Simulation summary

We ran r²SCAN on NaCl-type thorium mononitride (001) (10.2 Å thick film) and found that its electron work function is 2.6 eV. As measured, ThN (Fm-3m) has a work function of 3.1 eV.
When Al8CuRh2 (010) (space group C2/m) (20.4 Å thick film) is calculated with r2SCAN+SOC, the electron work function is 4.4 eV.
We ran GGA-PBEsol on Ni2RhBa2 (10-10) (space group R-3m) (3.7 Å thick film) (remark: doubtful: a label or description may not fit the structure that was computed) and found that its electron work function is 2.1 eV.
We ran MVS on InMg2SrGe (100) (space group I4mm) (6.8 Å thick film) and found that its electron work function is 3.5 eV.
When a 2D sheet of Ti3Te2 (space group I4/mmm) (1L) is calculated with rVV10, the electron work function is 4.2 eV.
We ran HSE06 on NbSrO3 (100) (space group I4/mcm) (5.7 Å thick film) and found that its electron work function is 2.8 eV.
When the (010) surface of Cd6SSe5 (space group Cmmm) (16.8 Å film) is calculated with LDA, the electron work function is 5.4 eV.
When a (100) film of MgAgCu2 (about 10 Å thick ({110} on the underlying tetragonal axes)) is calculated with GGA-PBEsol, the electron work function is 4.0 eV.
When a (110) film of Ti2NbSb (about 10 Å thick (on the ordered crystal's own axes)) is calculated with r²SCAN, the electron work function is 4.3 eV.
When CuV5 (010) (space group Cmmm) (18.0 Å thick film) is calculated with LDA, the electron work function is 5.0 eV.
When CoCeC2 (010) (space group Cc) (13.0 Å thick film) is calculated with r²SCAN, the electron work function is 3.0 eV.
We ran GGA-PBEsol on Sn4AgMg5 (110) (space group P4/mmm) (7.0 Å thick film) and found that its electron work function is 4.1 eV.
We ran vdW-DF-C09 on a neutral niobium antisite on the molybdenum site (Nb_Mo) (next to 6 Se) in a sheet of Mo4NbSSe9 (30-atom simulation cell) (remark: doubtful) and found that its electron work function is 5.6 eV.
We ran GGA-PBEsol on a neutral vacancy on the antimony sublattice (V_Sb) (6-fold site) in a sheet of BiScSb2Se6 (20-atom simulation cell) (remark: doubtful) and found that its electron work function is 5.8 eV.
When ZnAgGd2 (110) (space group P4/mmm) (7.6 Å thick film) is calculated with GGA-PBEsol, the electron work function is 3.3 eV.
When a (110)-oriented film of ScLa4 (approx. thickness: 8 Å, orientation: {100} (parent cubic basis), substitution: Lu for outermost La) is calculated with HISS, the electron work function is 2.8 eV.
We ran GGA-PBEsol on Zn2IrMg2 (001) (space group C2/c) (6.6 Å thick film) and found that its electron work function is 3.6 eV.
We ran r²SCAN on ordered Zr2.5Ti0.5Zn2 (110) (space group P4/mmm) (4.6 Å thick film) and found that its electron work function is 3.9 eV.
When CuCeOTe (100) (space group P4/nmm) (8.1 Å thick film) is calculated with GGA-PBEsol, the electron work function is 2.5 eV.
We ran LDA on the (110) surface of La3Ni3Ge2 (space group Cmcm) (7.8 Å film) and found that its electron work function is 3.1 eV.
When GaBa4O (110) (space group Pmn2_1) (12.4 Å thick film) is calculated with vdW-DF3-opt2, the electron work function is 2.6 eV.
We ran WC on rutile-type palladium(II) fluoride (001) (5.2 Å thick film) and found that its electron work function is 5.6 eV.
When InIrY2 (110) (space group P4/mmm) (4.9 Å thick film) is calculated with HISS, the electron work function is 3.4 eV.
When a (100) film of Ag8Cu (about 9 Å thick ({731} on the underlying cubic axes)) is calculated with GGA-PBEsol, the electron work function is 4.3 eV.